Calculated properties

| Crystal | Symmetry | Case | Method | Result | measured |
|---|---|---|---|---|---|
| Li2TaSbO6 | R-3, no. 148 | - | MACE-MPA-0 (machine-learned potential) | bulk modulus B0 136 GPa | - |
| PtPI | - | sheet, +4% biaxial strain in its plane | r2SCAN | strain energy 31.40 meV/atom; average in-plane stress (tensile positive) 3.004 N/m | - |
| scandium sesquioxide | R-3, no. 148 | - | HSE06 | calculated smallest direct gap 6.008 eV | Sc2O3 (cubic, Ia-3): band gap = 6.0 eV |
| Hg5Se2Te3 | R-3m, no. 166 | - | rSCAN | calculated E_gap 0.0 eV | - |